Simulation summary

Be_W in a-W₆₄B₂₀N₁₆ (site average) was studied in RPBE on r²SCAN geometries (remark: not checked against measurements; a learned potential made the glass), where its substitution energy relative to bulk Be and bulk W equals 0.46 eV.
Within r²SCAN+rVV10, the etch step (*Ge)2(*GeH)Ge(OCH3) + H2O(g) → (*Ge)2Ge(OCH3)(OH) + *GeH2 (H2O breaking the Ge-Ge dimer bond) on H-terminated Ge(100)-(2×1) (one H per dimer atom) (cell area 1.28 nm²) is found to have a Ge-O distance at the transition state (a bond that the reaction forms) of 2.19 Å, a Ge-H distance at the transition state (a bond that the reaction forms) of 2.34 Å, a scissile O–H bond length in the transition structure of 0.99 Å and a TS bond distance of the Ge–Ge bond cleaved in the reaction of 3.27 Å.